Simulation summary

[r²SCAN+rVV10] TlMoOI₄ in P1, No. 1, neutral I-on-Tl antisite, 28-atom cell, from the pure elements (remark: not the ground state): ΔE_f = 2.00 eV
[LDA] In₅Ag, thin (010)-oriented layer, about 13 Å thick, with Cd for the outermost In (remark: doubtful): N(E) within ~0.2 eV of E_F = 0.394 states/eV per atom
[GGA-PBEsol] Rh₃Mn₂Sb(112̄0) slab in P3̄m1, No. 164, 8.7 Å film: magnetization M = 1.47 μB/atom
[HSE] NiW₂B₂ in Immm, No. 71: N(E) within ~0.2 eV of E_F = 0.218 states/eV per atom
[r²SCAN] GaIn₂Ag₃Se₆ in C2/m, No. 12: formation energy = -0.42 eV/atom
[HSE] RuMnNbTi in P4mm, No. 99: N(E) within ~0.4 eV of E_F = 0.225 states/eV per atom
[r²SCAN] HgCdMg₂Te₃Se in P1, No. 1: crystallographic density D_x = 5.229 g/cm³, mean nearest-neighbour (NN) spacing = 2.694 angstrom, lattice parameter a = 6.387 angstrom, b-axis lattice constant = 6.389 angstrom, unit-cell edge length c = 7.838 angstrom, average distance from Te to its 4 nearest neighbors = 2.812 angstrom
[HSE] SnSc₂MgO₆, thin (101̄0)-oriented layer, about 9 Å thick (on the ordered crystal's own axes), with Al for the outermost Sc: E_vac − E_VBM = 6.65 eV
[AM05] PdAl in P213, Ge substituting for Al, 1 in 16: N(E) within ~0.4 eV of E_F = 0.219 states/eV per atom
[r²SCAN] CsBr₂(110) slab in I4/mmm, No. 139, 13.8 Å film: electron affinity χ = 3.64 eV
[LDA] Ga₂Ni₄YLa in P6̄m2, No. 187, Co dopant on a Ni site (next to 3 Ga, 1 La, 3 Ni and 3 Y), 1 in 16 (remark: doubtful: it includes the strain energy of another functional's geometry): substitution energy = 0.56 eV
[HSE06+D3(BJ)] MoCu₂Cl₆ in R3, No. 146, 2D form, 2 layers (remark: doubtful): electron affinity χ = 6.10 eV
[GGA-PBEsol] InBiSe₃(100) slab in Pnma, No. 62, 9.8 Å film: specific surface energy = 0.32 J/m2
[GGA-PBEsol] TiNbWAl5 in P4/mmm, Re substituting for W, 1 in 4: substitution energy = 0.14 eV
[GGA-PBEsol] Ti2Fe3Pt4 in C2/m, (001) surface, 23.0 Å film: N(E) within ~0.2 eV of E_F = 0.853 states/eV per atom, spin polarisation of the electronic states near the Fermi level = -23.59 %, largest single-site spin moment (m_max) = 3.000 μB
[AM05] Ni₂ScP₂ in P3̄m1, No. 164, Zr dopant on a Sc site, 1 in 6 (remark: doubtful: it includes the strain energy of another functional's geometry): substitution energy = -0.19 eV